DFT results

With r2SCAN with HSE06 band edges, we obtain for the point defect Vac(O) in ordered Hf₀.₂₅Zr₀.₇₅O₂ in P1 (Wyck. 1a, frac. coords. 0.34 0.36 0.4) (remark: further charges may be stable) a transition level above valence band (+2/+1) of 3.49 eV, a transition level below conduction band (+2/+1) of 2.05 eV, a transition level above valence band (+1/0) of 4.01 eV, a transition level below conduction band (+1/0) of 1.52 eV, a transition level above valence band (0/-1) of 4.88 eV and a transition level below conduction band (0/-1) of 0.66 eV.
With HSE06 hybrid DFT, we obtain for Al on Si's site in YSi3N5 in P212121 (site 4a at 0.04 0.96 0.04) (remark: further charges may be stable) a transition level above valence band (0/-1) of 0.84 eV and a transition level below conduction band (0/-1) of 4.30 eV.